Formula; System; Method; Mean Born effective charge of Si [e]; Mean Born effective charge of Zr [e]; Mean Born effective charge of O [e]
ZrO2 (polar orthorhombic, Pca2_1) with Si on 6.25% of cation sites, dopants filling adjacent cation planes in turn, the planes perpendicular to the orthorhombic c axis of the polar phase; stress-free, Zr30Si2O64 cell; r2SCAN+rVV10; 4.08; 5.35; -2.64